trigonal Cd$_5$ZnS$_2$Te$_4$ (P3m1, #156)
functional: SOGGA
formation energy from the elements: -0.39 eV atom⁻¹

rhombohedral TiCo$_3$ (R$\bar{3}$m, #166)
functional: PBEsol
formation energy from the elements: -0.27 eV atom⁻¹

Pd6CoSi7 (P4/mmm)
functional: HSE06
formation energy from the elements: -0.30 eV atom⁻¹

tetragonal Ba$_2$MgS$_2$Br$_2$ (I4/mmm, #139)
functional: MS-PBEl
formation energy from the elements: -2.04 eV atom⁻¹

tetragonal BeCu$_2$ZrS$_4$ (I$\bar{4}$2m, #121)
functional: SevenNet-0 (machine-learned potential)
formation energy from the elements: -0.81 eV atom⁻¹

trigonal Ag$_3$In$_2$ (P$\bar{3}$m1, #164)
functional: MS2
remark: doubtful: it includes the strain energy of another functional's geometry
formation energy from the elements: -0.04 eV atom⁻¹

AsTe2 (R-3m)
functional: SevenNet-0 (machine-learned potential)
remark: doubtful: it includes the strain energy of another functional's geometry
formation energy from the elements: -0.02 eV atom⁻¹

LaAuZnSb2 (P3m1)
functional: PBEsol
formation energy from the elements: -0.57 eV atom⁻¹

tetragonal Au$_2$CuPbTe$_4$ (I$\bar{4}$2m, #121)
functional: PET-OMat-S (machine-learned potential)
formation energy from the elements: -0.10 eV atom⁻¹

monoclinic Na$_4$CdZnSn$_2$ (C2/m, #12)
functional: LDA
formation energy from the elements: -0.14 eV atom⁻¹

cubic Ti$_6$ZnGa (Pm$\bar{3}$, #200)
functional: r²SCAN
formation energy from the elements: -0.24 eV atom⁻¹

Cu2In3Sb2 (C2/m)
functional: PBEsol
formation energy from the elements: 0.08 eV atom⁻¹

orthorhombic Ti$_3$MoSi$_4$ (Pmmm, #47)
functional: PBEsol
formation energy from the elements: -0.51 eV atom⁻¹

TlPbBr3 (Pnma)
functional: LDA
remark: doubtful: it includes the strain energy of another functional's geometry
formation energy from the elements: -1.07 eV atom⁻¹

cubic YGaBr$_6$ (Fm$\bar{3}$m, #225)
functional: PBEsol
formation energy from the elements: -1.27 eV atom⁻¹

tetragonal AgNaIn$_2$Te$_4$ (I$\bar{4}$2m, #121)
functional: r²SCAN
formation energy from the elements: -0.53 eV atom⁻¹

cubic Ba$_3$InO (Pm$\bar{3}$m, #221)
functional: MACE-MPA-0 (machine-learned potential)
formation energy from the elements: -1.25 eV atom⁻¹

rhombohedral Bi$_2$Sb$_2$Te$_3$ (R$\bar{3}$m, #166)
functional: r²SCAN+rVV10
formation energy from the elements: -0.09 eV atom⁻¹

rhombohedral In$_3$Al$_2$As$_5$ (R3m, #160)
functional: optB88-vdW
remark: doubtful: it includes the strain energy of another functional's geometry
formation energy from the elements: -0.36 eV atom⁻¹

tetragonal CrFe$_2$Ru (I$\bar{4}$m2, #119)
functional: PET-OMat-S (machine-learned potential)
formation energy from the elements: 0.10 eV atom⁻¹

orthorhombic vanadium digermanide (Pnma, #62)
functional: PBEsol
formation energy from the elements: -0.20 eV atom⁻¹

Pt2B (Pnnm)
functional: r²SCAN
formation energy from the elements: -0.28 eV atom⁻¹

monoclinic ScCoBC (Pm, #6), Pm ordering, 33% unlike pairs
functional: PBEsol
formation energy from the elements: -0.36 eV atom⁻¹

tetragonal Ti$_2$In$_3$ (P4/m, #83)
functional: MACE-MPA-0 (machine-learned potential)
formation energy from the elements: -0.10 eV atom⁻¹